Computed values

AuI2Br in C2/m by r2SCAN+rVV10 -> calculated VBM–CBM gap 0.0 eV